Q: What does LDA give for UFeAl in P-62m, no. 189?
A: The density of states N(E) averaged over approximately EF ± 0.2 eV is 1.838 states/eV per atom and the maximum local spin moment is 0.000 Bohr magnetons.

Q: What does vdW-DF3-opt1 give for La2BiO2 in I4/mmm, no. 139?
A: The density of states N(E) averaged over approximately EF ± 0.2 eV is 0.160 states/eV per atom.

Q: What does r2SCAN give for Bi4S2SeTe3 in Imm2, no. 44?
A: The density of states N(E) averaged over approximately EF ± 0.2 eV is 0.367 states/eV per atom.

Task: estimate the MS-B86bl result for CaFe2BiO6 in R3, no. 146 (non-spin-polarized).
Answer: density of states N(E) averaged over approximately EF ± 0.2 eV 1.265 states/eV per atom

Q: What does LDA give for CrFe2Ru in I4/mmm?
A: The density of states N(E) averaged over approximately EF ± 0.2 eV is 1.227 states/eV per atom, the ⟨vF⟩ is 3.246 10⁵ m/s, the electron spin polarization in an energy window around EF is -27.00 % and the maximum local spin moment is 0.628 Bohr magnetons.

Task: estimate the PBEsol result for Ga2GeTe4 in I-4m2, no. 119.
Answer: density of states N(E) averaged over approximately EF ± 0.2 eV 0.599 states/eV per atom

Task: estimate the SG4 result for Ta4Nb5 in I4/mmm, no. 139.
Answer: density of states N(E) averaged over approximately EF ± 0.2 eV 1.363 states/eV per atom

Task: estimate the r²SCAN+D3(BJ)-ATM result for Ag2Cd2InGa in Pm, no. 6 (+1.2% (001) biaxial strain).
Answer: density of states N(E) averaged over approximately EF ± 0.2 eV 0.301 states/eV per atom, strain energy 1.412 meV per atom and mean in-plane stress (negative in compression) 0.990 GPa

Task: estimate the PBEsol result for Au2In2Bi in P3m1, no. 156 (using the Au2In2Sb cell parameters).
Answer: density of states N(E) averaged over approximately EF ± 0.2 eV 0.416 states/eV per atom

Q: What does PBEsol give for YAg2Ga2 in I4/mmm, no. 139?
A: The density of states N(E) averaged over approximately EF ± 0.2 eV is 0.527 states/eV per atom.

Task: estimate the r2SCAN result for Zr3Ni2Si3Ge in Cm, no. 8.
Answer: density of states N(E) averaged over approximately EF ± 0.2 eV 0.355 states/eV per atom

Task: estimate the LDA result for Co2NiPtAl4 in Pmm2, no. 25.
Answer: density of states N(E) averaged over approximately EF ± 0.2 eV 0.674 states/eV per atom, electron spin polarization in an energy window around EF -0.70 % and maximum local spin moment 0.142 Bohr magnetons